DFT results

Within r²SCAN+rVV10, OsTl₃Cl₇ [Cm] is found to have a magnetic moment per atom of 0.00 μB per atom.